We ran r2SCANh on In<sub>17</sub>Li<sub>3</sub>N<sub>18</sub> [Cm, no. 8] and found that its volume is 14.6 Å^3/atom.
We ran r2SCAN on PdHfGe [F-43m, no. 216] and found that its volume is 18.9 Å^3/atom.
We ran r2SCAN0 on Sr3Y8CuF32 [Cm] and found that its volume is 13.4 Å^3/atom.
We ran r2SCAN+rVV10 on chalcopyrite SnMgAs<sub>2</sub> and found that its volume is 27.4 Å^3/atom.